Computed values

crystal; system; functional; remark; result
amorphous Al2O3 with 7.2 F per nm²; C atom (bonded to H, 2 C and Pt, and to Al of the surface) of intact adsorbed Pt(MeCp)Me3, coverage 0.90 per nm²; PBEsol ΔSCF on r2SCAN+rVV10 geometries; "its lab check passed, but had no case like this; one small patch, and a learned potential made the glass; the surface is metastable, as it has a lower form"; C 1s BE (vs. E_vac of the adsorbate-free surface, one-point calibration to experiment) 290.84 eV
bare θ-TaN(0001), ending in Ta; "surface Ta atom (bonded to 3 N and H, and to C and Si of the adsorbate; level with the adsorbate-free surface's top heavy atom; one of 2 alike) beside reacted SiMe3Cl (split into C2H6Si (on Ta), CH3 (on Ta) and Cl (on Ta)), adsorbed at an areal density of 1.12/nm²"; PBEsol ΔSCF on r2SCAN+rVV10 geometries; "its lab check passed, but had no case like this; the surface is metastable, as it has a lower form; its calibration, in a metal, may not carry over; other products may be lower"; Ta 4f7/2 binding energy (referenced to the Fermi level, calibrated to one measured line) 22.68 eV